Computed values

Crystal  Space group  System  Functional  Remark  Result
V₂Ir₃Al intermetallic  P4/mmm  -  DFT (PBEsol)  -  product of resistivity and electron mean free path in the ab plane 6.801 10⁻¹⁶ Ω m²; ρ × λ parallel to the c axis 11.03 10⁻¹⁶ Ω m²; polycrystalline Poisson's ratio ν (Hill average) 0.279; longitudinal wave speed c_L in a polycrystal 5.705 km/s; transverse sound velocity v_t of the polycrystalline aggregate 3.158 km/s; θ_D from the mean sound velocity 440.4 K
NbZrCO  P4/mmm  -  r2SCAN meta-GGA  -  product of resistivity and electron mean free path in the ab plane 6.089 10⁻¹⁶ Ω m²; ρ × λ parallel to the c axis 14.14 10⁻¹⁶ Ω m²
HfTaCu intermetallic  P4/mmm  -  DFT (PBEsol)  -  product of resistivity and electron mean free path in the ab plane 7.782 10⁻¹⁶ Ω m²; ρ × λ parallel to the c axis 16.50 10⁻¹⁶ Ω m²; polycrystalline Poisson's ratio ν (Hill average) 0.396; longitudinal wave speed c_L in a polycrystal 3.905 km/s; transverse sound velocity v_t of the polycrystalline aggregate 1.618 km/s; θ_D from the mean sound velocity 212.0 K
lanthanum ruthenium copper carbide (La₂RuCuC)  P4/mmm  -  DFT (PBEsol)  -  product of resistivity and electron mean free path in the ab plane 18.32 10⁻¹⁶ Ω m²; ρ × λ parallel to the c axis 10.61 10⁻¹⁶ Ω m²; polycrystalline Poisson's ratio ν (Hill average) 0.334
Hf₂MoCu intermetallic  P4/mmm  cell parameters taken from Hf₂MoPt  r2SCAN meta-GGA  -  product of resistivity and electron mean free path in the ab plane 8.470 10⁻¹⁶ Ω m²; ρ × λ parallel to the c axis 9.654 10⁻¹⁶ Ω m²
zirconium vanadium nitride (ZrVN)  P3m1  -  DFT (PBEsol)  -  product of resistivity and electron mean free path in the ab plane 27.01 10⁻¹⁶ Ω m²; ρ × λ parallel to the c axis 21.02 10⁻¹⁶ Ω m²; polycrystalline Poisson's ratio ν (Hill average) 0.315; longitudinal wave speed c_L in a polycrystal 6.829 km/s; transverse sound velocity v_t of the polycrystalline aggregate 3.549 km/s; θ_D from the mean sound velocity 502.6 K
AuAl intermetallic  P6₃/mmc  -  r2SCAN meta-GGA  -  product of resistivity and electron mean free path in the ab plane 9.075 10⁻¹⁶ Ω m²; ρ × λ parallel to the c axis 10.37 10⁻¹⁶ Ω m²
strontium nickel aluminum germanide (SrNiAlGe₂)  I4mm  -  DFT (PBEsol)  -  product of resistivity and electron mean free path in the ab plane 18.66 10⁻¹⁶ Ω m²; ρ × λ parallel to the c axis 15.29 10⁻¹⁶ Ω m²; polycrystalline Poisson's ratio ν (Hill average) 0.264; longitudinal wave speed c_L in a polycrystal 4.984 km/s; transverse sound velocity v_t of the polycrystalline aggregate 2.822 km/s; θ_D from the mean sound velocity 352.0 K
NbRu₂RhAl₂ intermetallic  P4mm  -  DFT (PBEsol)  -  product of resistivity and electron mean free path in the ab plane 11.01 10⁻¹⁶ Ω m²; ρ × λ parallel to the c axis 33.98 10⁻¹⁶ Ω m²; polycrystalline Poisson's ratio ν (Hill average) 0.318; longitudinal wave speed c_L in a polycrystal 6.171 km/s; transverse sound velocity v_t of the polycrystalline aggregate 3.190 km/s; θ_D from the mean sound velocity 440.9 K
TiMoRu intermetallic  P4/nmm  -  DFT (PBEsol)  -  product of resistivity and electron mean free path in the ab plane 8.896 10⁻¹⁶ Ω m²; ρ × λ parallel to the c axis 19.27 10⁻¹⁶ Ω m²; polycrystalline Poisson's ratio ν (Hill average) 0.305; longitudinal wave speed c_L in a polycrystal 6.282 km/s; transverse sound velocity v_t of the polycrystalline aggregate 3.329 km/s; θ_D from the mean sound velocity 453.2 K
iridium germanide (IrGe)  P4/nmm  cell parameters taken from NiGe  DFT (PBEsol)  -  product of resistivity and electron mean free path in the ab plane 6.290 10⁻¹⁶ Ω m²; ρ × λ parallel to the c axis 10.11 10⁻¹⁶ Ω m²
TaSi  I41/amd  -  r2SCAN meta-GGA  -  product of resistivity and electron mean free path in the ab plane 8.043 10⁻¹⁶ Ω m²; ρ × λ parallel to the c axis 8.708 10⁻¹⁶ Ω m²
omega-Ti  -  -  DFT (PBEsol)  -  product of resistivity and electron mean free path in the ab plane 13.34 10⁻¹⁶ Ω m²; ρ × λ parallel to the c axis 14.85 10⁻¹⁶ Ω m²
ordered Ba₀.₅Ca₀.₅  P4/mmm  -  BLYP  -  product of resistivity and electron mean free path in the ab plane 20.81 10⁻¹⁶ Ω m²; ρ × λ parallel to the c axis 20.25 10⁻¹⁶ Ω m²
barium silver zinc arsenide (BaAgZnAs₂)  I4̄m2  -  DFT (PBEsol)  -  product of resistivity and electron mean free path in the ab plane 26.48 10⁻¹⁶ Ω m²; ρ × λ parallel to the c axis 15.74 10⁻¹⁶ Ω m²; polycrystalline Poisson's ratio ν (Hill average) 0.343; longitudinal wave speed c_L in a polycrystal 3.589 km/s; transverse sound velocity v_t of the polycrystalline aggregate 1.755 km/s; θ_D from the mean sound velocity 208.6 K
HfScCu intermetallic  P4/nmm  cell parameters taken from HfTiCu  DFT (PBEsol)  doubtful: two programs disagree under PBEsol  product of resistivity and electron mean free path in the ab plane 11.10 10⁻¹⁶ Ω m²; ρ × λ parallel to the c axis 21.53 10⁻¹⁶ Ω m²
TiW intermetallic  P4/nmm  -  r2SCAN meta-GGA  -  product of resistivity and electron mean free path in the ab plane 5.555 10⁻¹⁶ Ω m²; ρ × λ parallel to the c axis 10.30 10⁻¹⁶ Ω m²
RhCu₂ intermetallic  I4/mmm  -  DFT (PBEsol)  -  product of resistivity and electron mean free path in the ab plane 5.524 10⁻¹⁶ Ω m²; ρ × λ parallel to the c axis 12.58 10⁻¹⁶ Ω m²
Sr₃Al intermetallic  P4/mmm  -  vdW-DF2  -  product of resistivity and electron mean free path in the ab plane 22.22 10⁻¹⁶ Ω m²; ρ × λ parallel to the c axis 22.22 10⁻¹⁶ Ω m²
copper oxide (CuO)  P4₂/mmc  uniaxial strain ∥ [001]: -2.4%  r2SCAN meta-GGA  -  product of resistivity and electron mean free path in the ab plane 15.92 10⁻¹⁶ Ω m²; ρ × λ parallel to the c axis 8.098 10⁻¹⁶ Ω m²; strain energy E_s 5.144 meV per atom; uniaxial stress σ (positive in tension) -6.361 GPa
BaRhInSn  R3m  -  r2SCAN meta-GGA  -  product of resistivity and electron mean free path in the ab plane 15.63 10⁻¹⁶ Ω m²; ρ × λ parallel to the c axis 22.80 10⁻¹⁶ Ω m²
PtPd₃ intermetallic  I4/mmm  -  DFT (PBEsol)  -  product of resistivity and electron mean free path in the ab plane 4.243 10⁻¹⁶ Ω m²; ρ × λ parallel to the c axis 4.599 10⁻¹⁶ Ω m²; relative total energy (Pm3̄m phase taken as zero) 5.72 meV per atom
hafnium indium carbide (Hf₂InC)  R3̄m  -  DFT (PBEsol)  -  product of resistivity and electron mean free path in the ab plane 14.71 10⁻¹⁶ Ω m²; ρ × λ parallel to the c axis 65.16 10⁻¹⁶ Ω m²; relative total energy (P63/mmc phase taken as zero) 23.85 meV per atom
La2Zn2GeSn  P-6m2  -  DFT (PBEsol)  -  product of resistivity and electron mean free path in the ab plane 15.08 10⁻¹⁶ Ω m²; ρ × λ parallel to the c axis 21.69 10⁻¹⁶ Ω m²; polycrystalline Poisson's ratio ν (Hill average) 0.225; longitudinal wave speed c_L in a polycrystal 4.478 km/s; transverse sound velocity v_t of the polycrystalline aggregate 2.668 km/s; θ_D from the mean sound velocity 305.4 K